{"compound": "HfO2", "space_group": "Pca21", "system": "F on O's site next to N on O's site, charge +2, at a 3-fold site of O, C1 symmetry, atom: the defect's F, with 3 Hf and 2 O as neighbours", "method": "r²SCAN", "single-atom (Einstein) wavenumber (stiffest axis, with all other atoms held) [cm-1]": 433, "single-atom (Einstein) wavenumber (middle axis, with all other atoms held) [cm-1]": 314, "single-atom (Einstein) wavenumber (softest axis, with all other atoms held) [cm-1]": 244}
{"compound": "non-crystalline SiO2 with 4.1 surface OH groups per square nanometer", "system": "reaction O-H* + MoO2Cl2 → O-MoO2Cl* + HCl at a full inhibitor layer of 2,2,6,6-tetramethyl-3,5-heptanedione (enol) (bound by Hthd + OH* → C11H19O2* + H2O; 1.4 per nm²), less one molecule per cell,, 1.45 nm² cell, gas at 10 Pa", "method": "transition-state theory on r2SCAN+rVV10", "remark": "not checked against measurements; one patch of a glass that a learned potential made; the slab has a lower form; with estimated vibrations", "log10 of the net rate per site in s⁻¹, ignoring competing reactions (250 °C)": 3.4, "log10 of the net rate per site in s⁻¹, ignoring competing reactions (400 °C)": 2.5, "log10 of the net rate per site in s⁻¹, ignoring competing reactions (550 °C)": 1.9}
{"compound": "amorphous InGaZnO4 (cooled at 270 K/ps)", "system": "O atom (bonded to 1 In, 1 Ga and 2 Zn at 1.95 to 2.37 Å), defect-free, quenched sample 4", "method": "LAK on r2SCAN geometries", "remark": "such values missed their lab check; a learned potential made the glass", "quadrupole coupling C_Q of ¹⁷O [MHz]": -2.59}
{"compound": "polar orthorhombic (Pca21) ZrO2 with Ca on 3.12% of the cation sites and compensating vacancies on 1.56% of the O sites", "system": "(111) film at -1% biaxial strain, one quasi-random Zr31CaO63 cell, uniform polarization reversal through the tetragonal structure", "method": "r2SCAN+rVV10", "remark": "not checked against measurements", "switching barrier [meV per formula unit]": 34.7, "energy of the reversed state relative to the start, with the dopants left in place [meV per formula unit]": 17.3, "spontaneous polarization (half the charge switched along c) [μC/cm²]": 50.4, "spontaneous polarization (normal to the film) [μC/cm²]": 29.7}
{"compound": "monoclinic (P21/c) Hf0.5Zr0.5O2 with Cr on 18.8% of the cation sites and compensating vacancies on 4.69% of the O sites", "system": "stress-free, one quasi-random Hf13Zr13Cr6O61 cell", "method": "r2SCAN+rVV10", "remark": "the atoms moved further after the cell was relaxed, which leaves some stress", "monoclinic angle [degrees]": 98.7, "volume per cation site [Å³]": 33.82, "net spin moment of the cell (from a start with parallel spins) [μB]": 18}
{"compound": "amorphous WO3 surface bearing 4.1 OH groups per square nanometer, a model of the native oxide on W metal", "system": "reaction [C5H13O2Si]* + Ru(tmm)(CO)3 → [C5H13O2Si]Ru(tmm)(CO)2* + CO (Ru(tmm)(CO)3 = tricarbonyl(trimethylenemethane)ruthenium) at a full inhibitor layer of trimethoxy(propyl)silane (bound by Si(nPr)(OMe)3 + H* → SiC5H13O2* + CH4O; 2.0 per nm²), less one molecule per cell,, 1.46 nm² cell", "method": "r2SCAN+rVV10", "remark": "not checked against measurements; an unconfirmed saddle; one patch of a glass that a learned potential made", "transition-state energy (relative to the separated reactants) [eV]": 1.21, "activation barrier (from the adsorbed state) [eV]": 2.04}
{"compound": "Sn substituting for Al at the Σ3 (112)[1-10] symmetric tilt grain boundary in CsCl-type RuAl", "system": "1.15 solute atoms per nm²", "method": "LAK + Landauer transport", "remark": "the same calculation in r2SCAN missed its lab check on pure metals' clean boundaries; may not be converged", "specific resistance added to the clean boundary's [fΩ m²]": -0.023, "specific resistance [fΩ m²]": 0.674, "mean electron reflection probability [%]": 47.9, "Landauer conductance per area [×10¹⁵ S/m²]": 0.7104}
{"compound": "slab of Si(111) in which every first-layer atom is bonded to one CH3", "system": "etch step (*Si)3Si(CH3) + H2O(g) + H2O(g) → (*Si)2Si(CH3)(OH) + *SiH + H2O(g) (H2O breaking the Si-Si back bond, with a second H2O as the proton's relay), 1.15 nm² cell", "method": "HSE06-D3(BJ)//r2SCAN+rVV10", "remark": "its k-points omit Γ, so the gap may be too wide", "computed gap of the thin slab with its surface states (before the step) [eV]": 1.81, "highest occupied level of the slab (before the step, relative to vacuum) [eV]": -4.37, "lowest unoccupied level of the slab (before the step, relative to vacuum) [eV]": -2.56, "computed gap of the thin slab with its surface states (after the step, with any gaseous product gone) [eV]": 1.88, "highest occupied level of the slab (after the step, with any gaseous product gone, relative to vacuum) [eV]": -4.60, "lowest unoccupied level of the slab (after the step, with any gaseous product gone, relative to vacuum) [eV]": -2.72}
{"compound": "an isolated pair of neutral He and Tc atoms", "system": "lowest electronic state found", "method": "scalar-relativistic r2SCAN", "energy of the next electron configuration found above the lowest (2.6 Å apart) [eV]": 0.13}
{"compound": "wurtzite AlN(0001) capacitor with shorted RhAl(110) electrodes", "system": "8 cation planes thick, CsCl-type RhAl strained to fit the film, abrupt single-domain model", "method": "PBEsol on r2SCAN+rVV10 geometries", "remark": "the same calculation in HSE06 missed its lab check; the electrode is strained by up to 6.4%; sensitive to the k-mesh", "electron barrier (interface that the polarization points away from) [eV]": 2.62, "electron barrier (interface that the polarization points toward) [eV]": 2.46, "hole barrier (interface that the polarization points away from) [eV]": 1.59, "hole barrier (interface that the polarization points toward) [eV]": 1.76}
{"compound": "bilayer PtS2 in antiparallel alignment as it slides from the AbC AcB to the AbC BaC configuration", "system": "sites lettered from the bottom, anions in capitals", "method": "LDA", "remark": "not checked against measurements", "2D elastic constant C11 of one layer [N/m]": 89.9, "2D elastic constant C12 of one layer [N/m]": 24.9}
{"compound": "aqueous-phase reaction CH4S = CH3S⁻ + H⁺", "system": "ligand, in any protonation state: methanethiolate", "method": "r2SCAN-D4/SMD//B3LYP-D4 with no outer waters and a literature proton hydration energy", "remark": "the same calculation in ωB97M-V/SMD missed its lab check; the method's mean absolute error on like measurements is 3.4 log units", "pKa at 25 °C": 21.2}
{"compound": "wurtzite CoO(0001) with 5.7 bridging OH per nm² (a model of cobalt's native oxide) versus amorphous SiO2 with 4.1 OH per nm²", "system": "initial uptake of tricarbonyl(trimethylenemethane)ruthenium after the inhibitor acetylacetone (enol) (100 Pa; a full layer wherever it stays), precursor at 10 Pa", "method": "transition-state theory on optB88-vdW//r2SCAN+rVV10 (no better than guessing on published processes)", "remark": "r2SCAN+rVV10 missed its lab check on sticking probabilities; first steps on ideal surfaces, not a film's selectivity; one patch of a glass that a learned potential made; the reference surface relaxed to a lower form; the slab has a lower form; this approach missed its lab check on selectivity; this method nearly closes the oxide's gap; uptake on oxidised Co is rough", "log10 of the uptake rate on oxidised Co over that on SiO2 (150 °C)": -21.0}
{"compound": "PH3 adsorbed on Ir(111), with a quarter layer of O in fcc hollows (2×2)", "system": "coverage 0.98 per nm², reacted: split into PH (on Ir and O), OH (with O from the surface, unbound) and H (on Ir), 2 P-H bonds opened", "method": "vdW-DF2", "remark": "not checked against measurements; other products may be lower", "reactive adsorption energy from the gas (negative if exothermic) [eV]": -1.95}
{"compound": "amorphous 5:1:6 indium-gallium-zinc oxide", "system": "O atom (neighbours Zn at 1.96 Å (which has 4 O), Zn at 1.99 Å (5 O), Zn at 2.07 Å (4 O), In at 2.18 Å (5 O)), defect-free, quenched sample 4, 1 eV broadening, energy scale calibrated to ZnO's measured peak", "method": "LAK with a full core hole on r2SCAN geometries", "remark": "not checked against measurements; a learned potential made the glass", "peak cross-section of the O K-edge absorption (1st of 4 peaks) [Mb]": 0.94, "peak cross-section of the O K-edge absorption (2nd of 4 peaks) [Mb]": 1.00, "peak cross-section of the O K-edge absorption (3rd of 4 peaks) [Mb]": 0.49, "peak cross-section of the O K-edge absorption (4th of 4 peaks) [Mb]": 0.51}
{"compound": "bare TiN(100)", "system": "C atom (in C4H12NSi; bonded to 3 H and Si; one of 2 alike) of the adsorbed product of the step SiMe2(NMe2)2 → SiMe2(NMe2)* + NMe2*, coverage 0.86 per nm²", "method": "PBEsol ΔSCF on r2SCAN+rVV10 geometries", "remark": "its lab check passed, but had no case like this; the product may have lower forms; the hole is probably overscreened in this small cell", "core-level C 1s binding energy (from the Fermi level, calibrated to one measured line) [eV]": 284.69}
{"compound": "unsupported 5-cation-layer (111) slab cleaved from ferroelectric o-ZrO2 (Pca21)", "system": "polar axis c, with 1 × (O added as a peroxide) on each face per 46 Å² cell", "method": "one-shot HSE06 on r2SCAN+rVV10 orbitals and geometries", "remark": "not checked against measurements", "energy of the crystal that it was cut from relative to the bulk monoclinic (P21/c) phase [meV per cation]": 62.4}
{"compound": "reaction Ru(acac)3(g) + 57/4 O2(g) → Ru(s) + 9 CO2(g) + 6 CO(g) + 21/2 H2O(g)", "system": "acac: acetylacetonate", "method": "RPBE//rev-vdW-DF2", "remark": "this method missed its lab check, putting depositions too far uphill", "electronic reaction energy [eV]": -52.77, "reaction free energy with each gas at 1 bar (200 °C) [eV]": -60.20, "reaction free energy with each gas at 1 bar (300 °C) [eV]": -61.69, "reaction free energy with each gas at 1 bar (400 °C) [eV]": -63.18}
{"compound": "appearance of O⁺ from gaseous RhO3 under electron impact (co-products: RhO2 + 2 e⁻)", "method": "PBE0-D3(BJ)//ωB97X-D3(BJ)", "remark": "not checked against measurements; the double hybrid and the other functionals disagree", "thermochemical threshold energy at 0 K [eV]": 16.94}
{"compound": "Al(N(CH3)2)2(iPr-amd) adsorbed on Al/Ni-terminated NiAl(110)", "system": "iPr-amd: N,N'-diisopropylacetamidinate", "method": "detailed balance with unit sticking on optB88-vdW//rev-vdW-DF2", "remark": "the same calculation in rev-vdW-DF2 missed its lab check on binding energies", "log10 of the desorption rate constant in s⁻¹ (200 °C)": 0.6, "log10 of the desorption rate constant in s⁻¹ (300 °C)": 4.4, "log10 of the desorption rate constant in s⁻¹ (400 °C)": 7.0}
{"compound": "NH3* on (CH3)3CN-precovered Mo(110), 2.9 (CH3)3CN nm⁻²", "system": "1.75 nm² cell", "method": "r2SCAN+rVV10//rev-vdW-DF2", "remark": "the same calculation in rev-vdW-DF2 missed its lab check on clean surfaces; the clean surface's cell may differ in width", "change in adsorption energy from the clean surface (positive if weaker) [eV]": 0.33}
{"compound": "interstitial oxygen in amorphous indium gallium zinc oxide (In:Ga:Zn = 3:1:1)", "system": "at a site where it rests at charge 0 as a peroxide ion, with O bonded to In at 2.26 Å, In at 2.29 Å, In at 2.31 Å, and O bonded to In at 2.27 Å, In at 2.28 Å, Fermi level at the conduction band minimum, against ½O2", "method": "DD-PBE0", "remark": "a learned potential made the glass; not checked against measurements, and a related check on crystals missed; a single hole may be bound too weakly; one site in one model", "formation energy (charge -1) [eV]": 0.19}
{"compound": "an isolated pair of neutral Si and La atoms", "system": "lowest electronic state found, head-on collision, by centre-of-mass energy", "method": "scalar-relativistic CCSD(T)", "remark": "not checked against measurements", "distance of closest approach (at 100 eV) [Å]": 1.114, "distance of closest approach (at 300 eV) [Å]": 0.814}
{"compound": "gaseous Al(allyl)", "system": "name: (allyl)aluminium", "method": "ωB97M-V//ωB97X-D3(BJ)", "Al 3s share of the orbital emptied by vertical ionization [%]": 63, "C 2p share of the orbital emptied by vertical ionization [%]": 18, "Al 3p share of the orbital emptied by vertical ionization [%]": 15, "root-mean-square radius of the orbital emptied by vertical ionization [Å]": 1.9}